crystal & space group & system & theory & remark & result \\
\hline
MoS2 & - & sheet, -1.2% biaxial strain in its plane & MACE-MPA-0 (machine-learned potential) & - & E_strained − E_unstrained 5.458 meV per atom; average in-plane stress (tensile positive) -2.512 N/m \\
Mg3Lu & Pm-3m, no. 221 & - & CHGNet 0.3.0 (machine-learned potential) & - & Hill shear modulus 14.34 GPa; VRH Young's modulus 38.99 GPa; elastic modulus C11 55.54 GPa; elastic modulus C12 41.43 GPa; elastic modulus C44 22.99 GPa; Poisson's ratio from the Hill-averaged bulk and shear moduli 0.359 \\
MnFeTe2 & P-3m1, no. 164 & +1% [0001] uniaxial strain, lateral dimensions fixed & LDA & doubtful & near-Fermi-level density of states (DOS, window half-width ≈ 0.2 eV) 0.642 states/eV per atom; electron spin polarization in an energy window around EF -2.32 % \\
ordered Mg0.75Cd0.25F2 & Cmmm, no. 65 & - & PBEsol & doubtful & hole effective mass mh* harmonically averaged over directions 1.554 m₀ \\
WCr3O8 & Pm, no. 6 & -1% equibiaxial strain in (001) & PBE & - & maximum distance from O to its first-shell neighbors 2.102 angstrom; lattice strain Δd/d0 of the (001) planes 0.766 % \\
GeNBr & - & 2D sheet & r²SCAN & - & E_vac − E_VBM 6.75 eV \\
AuPbO2 & P63/mmc, no. 194 & - & TPSS & - & near-Fermi-level density of states (DOS, window half-width ≈ 0.2 eV) 0.358 states/eV per atom \\
Ag3In3SnSb & Pm, no. 6 & -1.2% equibiaxial strain in (010) & PBE & - & average volume per atom 24.6 Å^3/atom \\
hexagonal FeSe & P63/mmc, no. 194 & - & PET-OMat-S (machine-learned potential) & - & softest optical mode frequency at q = 0 (negative if unstable) 64.05 cm⁻¹ \\
Mg2Co3Ni3C2 & P-4m2, no. 115 & - & MACE-MPA-0 (machine-learned potential) & without LO-TO splitting & highest Γ-point phonon frequency 520 cm⁻¹ \\
TiTaAl2 & P4/mmm, no. 123 & - & SCAN & - & near-Fermi-level density of states (DOS, window half-width ≈ 0.2 eV) 0.594 states/eV per atom \\
InGa3As2Sb2 & Pm & +1.12% shear strain between [001] and [010] & PBE & doubtful & near-Fermi-level density of states (DOS, window half-width ≈ 0.2 eV) 0.069 states/eV per atom \\